Computed values

- SrPtBi (P-6m2): r2SCAN+rVV10, from the optical spectrum intraband plasma frequency 4.38 eV
- triclinic tetrasodium orthosilicate (#2): r²SCAN (remark: without LO-TO splitting) highest phonon wavenumber at q = 0 (without LO–TO splitting) 940 cm-1